Computed values

PBE+D3 predicts that TaCl<sub>3</sub> in C2/m, No. 12 has a spin moment per Ta atom of 0.00 μ_B.